DFT results

At the PBEsol level, the band of the Ge-H stretch of GeH bonded to three Si (2 modes per cell) at the reacting site before the step H* + H* → H2(g) (at two neighbouring top atoms (Ge-H and Ge-H)) on (111)-oriented Si with H surface termination (simulation cell of 1.2 nm²) (remark: not checked against measurements) shows an IR intensity per cell from the dynamic dipole normal to the surface of 37 km/mol.
At the r2SCAN level, an O atom (bonded to 3 In and 1 Ga; 3.60 Å from the defect) at interstitial H (charge -1; as H on metal; nearest metals Ga at 1.6 Å, Ga at 2.9 Å, In at 3.0 Å, Zn at 3.5 Å and Ga at 3.5 Å) in amorphous In-Ga-Zn oxide (In:Ga:Zn = 3:2:1) (remark: such values missed their lab check; a learned potential made the glass; usually not the lowest form at this charge) shows a ¹⁷O NMR quadrupolar coupling parameter C_Q of -1.42 MHz and an EFG tensor asymmetry of 0.86.
According to r2SCAN, an ordered alloy formed by replacing 1 out of every 16 W atoms with Mo in W in Im$\bar{3}$m (neutral W$_{15}$Mo supercell, space group Pm-3m, uniaxial tension along [100], transverse stresses relaxed) has an elastic strain energy per atom under a tensile strain of 15% of 312.9 meV per atom, an elastic strain energy per atom under a tensile strain of 17.5% of 385.4 meV per atom and an elastic strain energy per atom under a tensile strain of 20% of 453.6 meV per atom.
According to r²SCAN+rVV10 with HSE06 band edges, interstitial Ti in rhombohedral Bi2Se3 in R-3m (in the growth that favours it most, with chemical potentials relative to the elements of -2.47 eV for Ti) (remark: a lower state may be missing; not checked against measurements) has an E$_{f}$(q = +4, E$_{F}$ = E$_{VBM}$) of -0.81 eV, an E$_{f}$(q = +3, E$_{F}$ = E$_{VBM}$) of -0.51 eV, an E$_{f}$(q = +2, E$_{F}$ = E$_{VBM}$) of 0.20 eV and a midgap formation energy of 0.70 eV.
According to optB88-vdW//rev-vdW-DF2, the dissociation of adsorbed Ir(EtCp)(cyclo[CH$_{2}$CHCHCHCHCH]) into adsorbed Ir(EtCp) and adsorbed cyclo[CH$_{2}$CHCHCHCHCH] on iridium(100) (remark: this method puts whole depositions too far uphill; an adsorbate's ring lies on the surface, and has nearly left its metal) has a reaction energy relative to isolated adsorbed species, without coadsorbate interactions of -1.28 eV.
According to PBEsol, Ni/Ru(10$\bar{1}$0) (single adatom) has a d$_{min}$(adatom–Ru) at the lowest-energy adsorption site of 2.44 angstrom, an adatom z coordinate at its ground-state site, with the clean surface's topmost atom at z = 0 of 1.36 angstrom, a Bader charge at the most stable site of 0.03 e and an adatom spin moment magnitude (Hirshfeld) at the preferred adsorption site of 0.00 μB.
According to harmonic transition-state theory on RPBE//rev-vdW-DF2, the reaction C2H5* → CH3* + CH2* on Si-terminated HfSi(210) (axes b < c < a) has a log10(k$_{f}$/s⁻¹) at 200 °C of -1.8, a log10(k$_{f}$/s⁻¹) at 300 °C of 0.8, a log10(k$_{f}$/s⁻¹) at 400 °C of 2.7 and a log10 of the reverse rate coefficient in s⁻¹ per surface site at 300 °C, for unit coverages of the reacting species of 2.6.
According to optB88-vdW//rev-vdW-DF2, the reaction AlH3Cl* → AlH3* + Cl* on Al-terminated Ni2Al3(10-11) (remark: the same calculation in rev-vdW-DF2 missed its lab check) has an activation energy from the adsorbed reactant of 0.29 eV.
At the dielectric-dependent range-separated hybrid r²SCAN level, freestanding 1T-ZrS$_{2}$ monolayer with one Pd adatom shows a stable charge state at midgap Fermi level of 0.00 e, a highest stable charge state of 1 e and a lower end of the range of stable charges of 0.00 e.
At the HSE06 ΔSCF on r²SCAN+rVV10 geometries level, a C atom (in C3H9Si; bonded to 3 H and Si; one of 3 alike) of the adsorbed product of the step SiMe3(NMe2) → SiMe3* + NMe2* on clean (101)-oriented anatase-type TiO$_{2}$ surface (adsorbed at a surface density of 0.86 × 10¹⁴ per cm²) (remark: not checked against measurements; the product may have lower forms) shows a C 1s core-electron binding energy (CEBE) relative to that of C with 3 H and one Si as bonded neighbours in the free Me3SiNMe2 molecule of -0.07 eV.
According to ωB97X-D3(BJ), the homogeneous gas-phase protolytic reaction between RuCl2(CO)3 and N2H4 producing Ru(NH2NH)Cl(CO)3 and HCl has an entropy of the singlet transition state for step 2 of 2 relative to the separated reactants at 298 K and 1 bar of -164.1 J/(mol K) and a zero-point energy contribution to the transition-state enthalpy relative to the separated reactants (singlet pathway, step 2 of 2) of -3.5 kJ mol⁻¹.
According to HSE06, a N atom occupying an O lattice site neighboring a Si atom occupying a La lattice site (N$_{O}$–Si$_{La}$) in hexagonal La$_{2}$O$_{3}$ in P$\bar{3}$m1 (charge +3, spin 1/2, on the O site with 4 La at a mean 2.39 Å, about C1 symmetry, nucleus: O with 1 Si at 1.64 Å and 3 La at 2.43 to 2.59 Å, 2.75 Å from the atom with the most spin) has a ¹⁷O A$_{iso}$ of -4.12 MHz, an electron–nuclear dipolar coupling constant T for ¹⁷O (A∥ = A$_{iso}$ + 2T) of -2.77 MHz, a ¹⁷O quadrupolar coupling constant C$_{Q}$ of -2.24 MHz, an asymmetry parameter of the electric-field-gradient (EFG) tensor of 0.49, a net unpaired spin inside the atomic Voronoi polyhedron of 0.015 electrons and a s contribution to the site's PAW-sphere spin magnetisation of 0.001 electrons.
At the PBEsol + Landauer transport level, Ti_Al at the Σ5(210)[001] STGB in RuAl (CsCl structure) (solute coverage 2.51 atoms/nm²) (remark: the same calculation in r2SCAN missed its lab check on pure metals' clean boundaries; the solute hardly binds there; the solute's site lies off the boundary plane; may not be converged) shows a solute contribution to the specific grain boundary resistance of 0.080 fΩ m², an AR of 1.78 fΩ m², a ⟨R⟩, average electron reflection probability of 70.5 % and a specific Landauer conductance (per unit area) of 0.3956 ×10¹⁵ S/m².
At the r²SCAN on HSE06 geometries level, a Ru atom occupying a Si lattice site (Ru$_{Si}$) in beta-CSi (3C polytype, charge +1, spin 1/2, about D2d symmetry, nucleus: C with 3 Si at 1.90 to 1.92 Å and 1 Ru at 1.96 Å, 1.96 Å from the atom with the most spin, mean of 4 alike) (remark: in a test radical the isotropic part was over 25% off the all-electron value) shows a carbon-13 contact hyperfine coupling of -5.56 MHz and an anisotropic ¹³C HFC A$_{aniso}$ (A∥ = A$_{iso}$ + 2A_aniso) of 4.16 MHz.
At the r²SCAN+rVV10 + transition-state theory with a kT/h prefactor level, an O dangling bond, one Si back-bond, near the interface of SiO$_{2}$ on Si$_{0.5}$Ge$_{0.5}$(001) held at the Si lattice parameter (5.3 Å into the amorphous SiO2 from interface 1, total charge 0, reaction: O-H + H′2 → O-H′ + HH′) (remark: one path at one site in one model; the reactants have a lower arrangement; the same calculation in HSE06 missed its lab check) shows a log10 of the zero-point-energy-corrected forward reaction frequency in Hz (s⁻¹) at 125 °C of -21.0 and a log10 of the zero-point-energy-corrected forward reaction frequency in Hz (s⁻¹) at 400 °C of -6.9.
According to DD-r²SCAN, Mg on Zr's site next to Mg on Zr's site in monoclinic ZrO2 in P21/c (in its lowest form at each charge) (remark: not checked against measurements) has a charge-state -2 relaxation volume, Fermi level pinned to the valence band edge of 1.0 Å³, a relaxation volume at charge -2, Fermi level at the bottom of the conduction band of 0.4 Å³, a formation energy shift per percent of tensile biaxial (001) strain, q = -2, at E$_{F}$ = E$_{V}$ of -12 meV/% and a dE_f/dε (uniaxial stress ∥ [100], tensile ε > 0, q = -2, E$_{F}$ = E$_{VBM}$) of -103 meV/%.